Simulation summary

LAK run on Tl₂SBr₅Cl (space group I4mm) (remark: doubtful: the cell and its end members may not have kept one structure) finished: alloy formation enthalpy from the Fm3̄m parent compounds Tl₂SCl₆ and Tl₂SBr₆ = 3.105 meV/atom
optPBE-vdW run on Tl₂SBr₃Cl₃ (space group Fmm2) (remark: doubtful: the cell and its end members may not have kept one structure) finished: alloy formation enthalpy from the Fm3̄m parent compounds Tl₂SCl₆ and Tl₂SBr₆ = 3.237 meV/atom